Calculated properties

Gd₃Ni₆Ga₂ (#229) by r²SCAN => bulk modulus B_0 108 GPa
sodium aluminum molybdate (#15) by HSE06 => theoretical energy band gap 5.3 eV; vs expt.: optical gap = 4.5 eV (monoclinic, ceramic, diffuse reflectance)
Ba₂CaI₆ (#14) by r2SCAN+rVV10 => net magnetic moment μ 0.0 Bohr magnetons per atom
NbMo₂O₆ (#136) by r²SCAN => net magnetic moment μ 0.0 Bohr magnetons per atom
Chevrel-phase BaMo₆S₈ by r²SCAN (remark: the magnetic order is undecided) => highest magnetic moment on any atom 0.17 Bohr magnetons, spontaneous magnetization 0.07 T, absolute value of the spin polarization at E_F 6 %
Ti₇Ni₃(112̄1) surface (#186), treated as non-magnetic by r²SCAN => surface energy σ 2.1 J m⁻²
Fr₂K₄Co₂O₅ (#136) by r2SCAN+rVV10 => net magnetic moment μ 0.0 Bohr magnetons per atom
Cu₂ZnSiSe₃S (#1) by HSE06 => theoretical energy band gap 2.1 eV
Y2O2Se (P-3m1) by r²SCAN => bulk modulus B_0 118 GPa
AgAl5S8 (F-43m) by G0W0 from r2SCAN, before the exciton => theoretical QP gap E_g (G₀W₀, no e–h interaction) 2.87 eV
inverse spinel FeGa₂O₄ (#74) by r2SCAN+U => highest magnetic moment on any atom 3.44 Bohr magnetons, spontaneous magnetization 0.00 T, energetic preference for ferromagnetism over the lowest-lying alternative ordering -22 meV per magnetic atom
ZrAsTe (#71) by r²SCAN => theoretical energy band gap 0.0 eV
Ba₂NbO₄ (#139) by r2SCAN+DMFT at 600 K, paramagnetic => correlation-induced mass enhancement calculated with DMFT 1.44, Sommerfeld parameter γ per f.u. in dynamical mean-field theory (DMFT) 11.7 mJ/(mol K²), equal-time local moment from DMFT 1.467 Bohr magnetons, long-time μ_loc (DMFT) 0.37 Bohr magnetons, DMFT gap in the paramagnetic phase 0.0 eV
Li2SiO3 (Cmc21) by r²SCAN => net magnetic moment μ 0.0 Bohr magnetons per atom
Na₂MnO₃ (#12) by HSE06 => highest magnetic moment on any atom 2.67 Bohr magnetons, spontaneous magnetization 0.00 T, energetic preference for ferromagnetism over the lowest-lying alternative ordering -19 meV per magnetic atom
Hf5NbC6 (C2/m) by r²SCAN => bulk modulus B_0 258 GPa